DFT results

Ba2HfOS3 (Immm) (+0.5% equibiaxial strain in (001)) was studied in LDA, where its theoretical smallest direct gap equals 1.482 eV.

Within DD-r²SCANH, Si4H8N2S2 (C2/c) is found to have a theoretical smallest direct gap of 6.272 eV.

Within HSE06, Li2CuAsS4 (Pc) is found to have a theoretical smallest direct gap of 2.629 eV.

Bi6S2Te7 (C2/m) was studied in PBEsol+D3, where its theoretical smallest direct gap equals 0.379 eV.

Within HSE06, Ge3SeTe2 (P3m1) is found to have a theoretical smallest direct gap of 1.040 eV.

Within GW (G0W0 from r²SCAN), Ba3As2Sb (P-62m) (-3.6% biaxial strain in the (10-10) plane) is found to have a theoretical smallest direct gap of 1.344 eV.

Within MS0, NaSrTiBiO6 (F-43m) is found to have a theoretical smallest direct gap of 1.270 eV.

Within HISS, perfluoronaphthalene (C10F8) is found to have a theoretical smallest direct gap of 4.266 eV.